Computed values

Formula, System, Theory, Remark, ¹⁷O C_Q [MHz]
low-density amorphous InGaZnO4 (4.75 g/cm³), "O atom (bonded to 1 In and 2 Ga at 1.81 to 2.15 Å), defect-free quenched configuration #1", r²SCAN with semicore states, such values missed their lab check; a learned potential made the glass, 4.65